According to DFT (r2SCAN), BaPtZnSn2 (space group P4/nmm) has an average net Bader charge per Ba atom of 1.27 e, an average net Bader charge per Pt atom of -1.35 e, an average net Bader charge per Zn atom of -0.09 e and an average net Bader charge per Sn atom of 0.08 e.

At the r²SCAN+rVV10 level, BaAuBi3 (space group Pmn21) shows an average net Bader charge per Ba atom of 1.29 e, an average net Bader charge per Au atom of -0.76 e and an average net Bader charge per Bi atom of -0.18 e.